Calculated properties

When RhAl6Ge2 [P-62m, hexagonal] is calculated with PET-OMAD-S (machine-learned potential), the C44 is 36.71 GPa, the Poisson's ratio (Voigt–Reuss–Hill average) is 0.300, the isotropic aggregate VP is 5.552 km/s, the polycrystalline transverse sound velocity is 2.966 km/s and the Debye temperature from elastic constants is 388.5 K.